Calculated properties

a-InZnO (In:Zn = 1:3), O atom (bonded to 1 In and 3 Zn; 3.84 Å from the defect) at an O vacancy (charge +2; the missing O was bonded to 1 In and 3 Zn; nearest metals Zn at 2.1 Å, In at 2.2 Å, Zn at 2.3 Å, Zn at 2.4 Å and In at 3.4 Å) by HSE06 on r2SCAN geometries (remark: such values missed their lab check; a learned potential made the glass; includes a lasting rearrangement of the glass) -> ¹⁷O NMR quadrupolar coupling parameter C_Q -2.89 MHz
Cu in #225, pair of substitutional Mo and S atoms on the Cu sublattice, supercell size: 108 sites by r²SCAN -> Mo–S distance in the lowest-energy configuration found 2.38 Å
Pt-site Ni in free-standing 1T-PtSe2 single layer by rev-vdW-DF2 (remark: not checked against measurements) -> formation energy when neutral (from fcc Ni and fcc Pt) 0.49 eV
dissociative ionization of gaseous XeF2 into XeF + F⁺ + 2 e⁻ by electron impact by B2GP-PLYP-D3(BJ)//ωB97X-D3(BJ) (remark: not checked against measurements) -> thermodynamic threshold energy at 0 K 19.71 eV